DFT results

Q: What does r2SCAN give for neutral V_O in paratellurite (TeO2) (supercell size: 24 atoms, chemical potential limit: Te-rich)?
A: The formation energy is 1.11 eV.

Q: What does r2SCAN+rVV10 give for Se substituting for Te in WZrS2Te2 [P-6m2] (1 in 8)?
A: The density of states within about 0.4 eV of the Fermi level is 0.463 states/eV per atom.

Task: estimate the SevenNet-l3i5+D3(BJ) (machine-learned potential) result for monoclinic ZnSnO3 [C2/m].
Answer: volume 12.5 Å³ per atom

Task: estimate the PBE result for the cubic TiMg (1 1 0) surface [Pm-3m] (9.4 Å thin film).
Answer: density of states within about 0.2 eV of the Fermi level 1.349 states/eV per atom

Task: estimate the PET-OMAD-S (machine-learned potential) result for the (10-10) surface of Zr2AlN [P63/mmc] (5.6 Å film).
Answer: surface energy 1.97 J/m²

Q: What does PET-OMAD-S (machine-learned potential) give for monoclinic In4AlP2As3 [Cm]?
A: The bulk modulus is 61 GPa.

Task: estimate the r2SCAN result for H_C in cubic Si4GeC3 [P-43m] (8.33% H-doped).
Answer: density of states within about 0.4 eV of the Fermi level 0.062 states/eV per atom

Task: estimate the PBE result for the L10 NiFe (1 0 1) surface (6.2 Å thin film).
Answer: magnetic moment 1.69 μB per atom

Task: estimate the PBE result for the monoclinic CoSb2 (0 0 1) surface (5.8 Å thin film).
Answer: work function 4.24 eV

Task: estimate the PBE result for Ba3C [P63/mcm].
Answer: density of states within about 0.4 eV of the Fermi level 0.969 states/eV per atom

Task: estimate the HSE03 result for P substituting for Te in W2Se3Te [P3m1] (1 in 4) (remark: doubtful).
Answer: calculated widest gap near the Fermi level 0.807 eV, net spin moment of the cell 0.500 μB and largest spin moment on one atom 0.067 μB

Q: What does PBEsol give for P_O (next to 1 Ti) in monoclinic HfTiO4 [P2_1/m] (site fraction 1/32)?
A: The lattice constant a is 5.746 Å, the lattice constant b is 3.404 Å, the lattice constant c is 7.147 Å, the mean distance from the doped site to its nearest neighbour is 1.691 Å and the change in volume per atom is 3.684 %.